CsKGe2Br6 (Pm) by r2SCAN meta-GGA -> average of the 10 shortest interatomic distances from the K site 3.676 Å